Simulation summary

With HISS, we obtain for WNi$_{3}$ in No. 194 (on the lattice of WIr3) (remark: doubtful) an electronic DOS in a window of about ±0.2 eV centered on the Fermi energy of 0.449 states/eV per atom.
With r2SCAN+D3(BJ)-ATM+SOC, we obtain for Mo$_{6}$B$_{3}$C in No. 38 (-1.5% biaxial strain in the (001) plane, other dimensions held) an electronic DOS in a window of about ±0.2 eV centered on the Fermi energy of 0.452 states/eV per atom, an E$_{strain}$ of 12.03 meV/atom and a mean in-plane stress σ$_{∥}$ (positive = tensile) of -11.98 GPa.
Calculations on WMn$_{2}$Pt in No. 123 (+0.8% uniaxial strain along [110]) with PBEsol+SOC yield an electronic DOS in a window of about ±0.2 eV centered on the Fermi energy of 0.814 states/eV per atom, a maximum local spin moment of 1.170 μB and a highest atom-resolved orbital moment m$_{L}$ in absolute value of 0.018 μB.
Calculations on LaRh$_{2}$Si$_{2}$C in No. 139 (on the lattice of LaRh2Si2N) with MS0 yield an electronic DOS in a window of about ±0.2 eV centered on the Fermi energy of 0.400 states/eV per atom.
Calculations on NbTiAl in Imma with MS-PBEl yield an electronic DOS in a window of about ±0.2 eV centered on the Fermi energy of 0.915 states/eV per atom.
With r2SCAN+rVV10, we obtain for ZrV$_{2}$S$_{4}$Se$_{2}$ in No. 164 an electronic DOS in a window of about ±0.2 eV centered on the Fermi energy of 0.353 states/eV per atom, a spin polarization near the Fermi level of 84.76 % and a maximum local spin moment of 1.279 μB.
Calculations on Heusler MgNi2In in Fm-3m with vdW-DF yield an electronic DOS in a window of about ±0.2 eV centered on the Fermi energy of 0.633 states/eV per atom and a mean magnitude of the group velocity on the Fermi surface of 5.498 10⁵ m/s.
Calculations on Ni$_{2}$Cu$_{3}$Al$_{3}$ in No. 189 with HSE12s yield an electronic DOS in a window of about ±0.2 eV centered on the Fermi energy of 0.217 states/eV per atom.
With BEEF-vdW, we obtain for Zr$_{2}$WGe$_{2}$Si$_{4}$ in No. 21 an electronic DOS in a window of about ±0.2 eV centered on the Fermi energy of 0.261 states/eV per atom.
With LDA (VWN), we obtain for YPd$_{2}$Ge$_{2}$ in No. 139 an electronic DOS in a window of about ±0.2 eV centered on the Fermi energy of 0.524 states/eV per atom.
Calculations on BaSb$_{2}$O$_{6}$ in No. 123 (+2% biaxial strain in the (001) plane, other dimensions held) with AM05 yield an electronic DOS in a window of about ±0.2 eV centered on the Fermi energy of 0.279 states/eV per atom.
Calculations on Si$_{5}$C$_{3}$Ge$_{2}$ in No. 119 with HSE06 hybrid DFT yield an electronic DOS in a window of about ±0.2 eV centered on the Fermi energy of 0.129 states/eV per atom.